Computed values

r2SCAN+rVV10 predicts that C8H9ClO2 (space group Pnma, orthorhombic) has an energy offset between the first and second valence bands of 0.00 eV.